Calculated properties

dissociation of adsorbed MoOBr into adsorbed MoO and Br on Mo(111) | rev-vdW-DF2 (remark: this method missed its lab check) | Ea from the adsorbed reactant 0.38 eV
MoO(OH)Br2(a) → MoOBr2(a) + OH(a) at the Si-terminated MoSi2(112) surface, tetragonal polymorph | RPBE//rev-vdW-DF2 (remark: the surface itself rearranges) | Ea from the adsorbed reactant 0.05 eV
dissociation of adsorbed CH3C(C)C(CH)CH2 into adsorbed CH3C(C)C(C)CH2 and H on Ru(10-15) | r2SCAN+rVV10//rev-vdW-DF2 (remark: the same calculation in rev-vdW-DF2 missed its lab check) | Ea from the adsorbed reactant 0.01 eV
ring-opening step cyclo[C(CHCH3)CHCHCHCH]* → CH3CHC(CH)CHCHCH* on the Si-terminated CoSi2(111) surface | rev-vdW-DF2 (remark: this method missed its lab check) | Ea from the adsorbed reactant 0.91 eV | ETS − E(gas-phase reactant) -0.77 eV
SiFI_ads → SiI_ads + F_ads on silicon-terminated Mo3Si(110) | optB88-vdW//rev-vdW-DF2 (remark: the same calculation in rev-vdW-DF2 missed its lab check; a lower path, on which other bonds change too, may exist; the barrier may be too low, as DFT didn't follow the whole path) | Ea from the adsorbed reactant 1.11 eV
reaction Cu(iPr-amd)* → Cu* + iPr-amd* on Al-terminated θ-CuAl2(001) precovered with 21.9 Cu per nm², 1.83 nm² cell, iPr-amd: N,N'-diisopropylacetamidinate | RPBE//rev-vdW-DF2 (remark: the surface itself rearranges; the layer rearranges into a lower form than its reference; the saddle has no imaginary mode on a rigid slab; counts from the reactant's rearranged layer; the layer is metastable) | Ea from the adsorbed reactant 0.27 eV
the reaction CN* → C* + N* on Si-terminated TaSi2(10-12) | optB88-vdW//rev-vdW-DF2 (remark: the same calculation in rev-vdW-DF2 missed its lab check; the surface itself rearranges) | Ea from the adsorbed reactant 0.89 eV
dissociation of adsorbed BCl3 into adsorbed BCl2 and Cl on W(110) | RPBE//rev-vdW-DF2 | Ea from the adsorbed reactant 0.13 eV | ETS − E(gas-phase reactant) -0.76 eV
dissociation of adsorbed PH into adsorbed H and P on Al/Rh-terminated RhAl(110) | r2SCAN+rVV10//rev-vdW-DF2 (remark: the same calculation in rev-vdW-DF2 missed its lab check) | Ea from the adsorbed reactant 0.27 eV
reaction C2H2* → 2 CH* on Ir(111) precovered with 7.8 CH per nm², slab cell with a surface area of 1.03 nm² | optB88-vdW//rev-vdW-DF2 (remark: the same calculation in rev-vdW-DF2 missed its lab check on clean surfaces' barriers; the barrier may be too high, as the path starts above the reactants' lowest state) | Ea from the adsorbed reactant 1.28 eV | Ea of the reverse step, with the products adsorbed apart as the reference 1.31 eV
dissociation of adsorbed CH3 into adsorbed CH2 and H on Rh(111) | optB88-vdW//rev-vdW-DF2 (remark: the same calculation in rev-vdW-DF2 missed its lab check) | Ea from the adsorbed reactant 0.46 eV
the reaction Al(CH3CH(CH2)CH3)2(iPr-amd)* → Al(CH3CH(CH2)CH3)2* + iPr-amd* on Al/Ni-terminated NiAl(110), iPr-amd: N,N'-diisopropylacetamidinate | optB88-vdW//rev-vdW-DF2 (remark: the same calculation in rev-vdW-DF2 missed its lab check; a much lower path may exist; only an estimate, as no saddle converged) | Ea from the adsorbed reactant 1.53 eV | ETS − E(gas-phase reactant) 0.19 eV
the reaction Mo(CO)3* → Mo(CO)2* + CO* on Mo/N-terminated β-Mo2N(001) | RPBE//rev-vdW-DF2 (remark: the saddle has no imaginary mode on a rigid slab) | Ea from the adsorbed reactant 0.36 eV
SiH2N(CH3)2* dissociation into N(CH3)2* and SiH2* on the Co/Si-terminated CoSi(100) surface | r2SCAN+rVV10//rev-vdW-DF2 (remark: the same calculation in rev-vdW-DF2 missed its lab check; the slab's lower magnetic state isn't used; further bonds break past the saddle) | Ea from the adsorbed reactant 1.46 eV
reaction TaNBr* → TaN* + Br* on N-terminated ε-TaN(10-11) | rev-vdW-DF2 (remark: this method missed its lab check) | Ea from the adsorbed reactant 0.38 eV
reaction CH3CH(a) → CH3C(a) + H(a) on RhSi(011) in the MnP structure with Si termination (axes b < a < c) | rev-vdW-DF2 (remark: this method missed its lab check) | Ea from the adsorbed reactant 1.23 eV
TiSi(210) surface reaction CH2CHCHC* → CHCHCHC* + H* (Si-terminated slab, cell edges b < c < a) | r2SCAN+rVV10//rev-vdW-DF2 (remark: the same calculation in rev-vdW-DF2 missed its lab check) | Ea from the adsorbed reactant 0.73 eV
C54-TiSi2(111), Si-terminated: cyclo[CH2CH2CH2CHCH]* → cyclo[CH2CH2CHCHCH]* + H* | r2SCAN+rVV10//rev-vdW-DF2 (remark: the same calculation in rev-vdW-DF2 missed its lab check) | Ea from the adsorbed reactant 1.07 eV | ETS − E(gas-phase reactant) 0.20 eV